Simulation summary

| Formula | System | Method | Remark | V(r)/[Z₁Z₂e²/(4πε₀r)] at a separation of 1.4 Å | V(r)/[Z₁Z₂e²/(4πε₀r)] at a separation of 1.5 Å | V(r)/[Z₁Z₂e²/(4πε₀r)] at a separation of 1.6 Å | V(r)/[Z₁Z₂e²/(4πε₀r)] at a separation of 1.8 Å | V(r)/[Z₁Z₂e²/(4πε₀r)] at a separation of 2 Å | V(r)/[Z₁Z₂e²/(4πε₀r)] at a separation of 2.2 Å |
|---|---|---|---|---|---|---|---|---|---|
| two-atom system of uncharged Sr and Hg in free space | lowest electronic state found, the interaction energy over the bare nuclei's repulsion | scalar-relativistic r2SCAN | not checked against measurements | 0.00163 | 0.00121 | 0.000904 | 0.000525 | 0.000306 | 0.000180 |